Simulation summary

Calculations on In2Cu2Zn2TiZr in P-4m2, tetragonal with SevenNet-0 (machine-learned potential) (remark: doubtful: it relaxed to a cell whose proportions differ from the given one's by over 8%; without LO-TO splitting) yield a maximum zone-center phonon frequency (no LO-TO splitting) of 214 cm⁻¹. With r²SCAN+SOC, we obtain for La2SbTe in R-3m, rhombohedral a calculated Eg of 0.00 eV. Calculations on ZnPb2I6 in P-31m, trigonal with HSE06+D3 (remark: without LO-TO splitting) yield a maximum zone-center phonon frequency (no LO-TO splitting) of 125 cm⁻¹. Calculations on BiPtZr6Sb in P-6, hexagonal with rev-vdW-DF2 (remark: doubtful: it includes the strain energy of another functional's geometry) yield a Zr6PtSb2–Zr6PtBi2 mixing energy (P-62m endmembers as reference) of -0.897 meV atom⁻¹.